Task: estimate the r2SCAN result for RbCu₃S₂ in C2/m.
Answer: average vibrational frequency of the rubidium atoms 81 cm^-1, average vibrational frequency of the copper atoms 110 cm^-1 and average vibrational frequency of the sulfur atoms 233 cm^-1